P interface diffusion at the Cu(111) ∥ TaN(0001) CSL interface (WC-type TaN, N termination), 4:3 heterointerface supercell, azimuthal angle 30°, misfit strain of -0.6% and -0.6% accommodated in TaN; RPBE (remark: the same calculation in r2SCAN missed its lab check; an idealized interface); activation energy for migration of the P–vacancy pair on Cu sites along [-101]: 0.95 eV; activation energy for migration of the P–vacancy pair on Cu sites along [1-21]: 0.95 eV
P diffusion in bulk Cu; DFT (PBEsol) (remark: the same calculation in r2SCAN missed its lab check); migration energy of the P–vacancy pair on Cu sites: 0.63 eV; migration barrier of the P interstitial or interstitialcy: 0.64 eV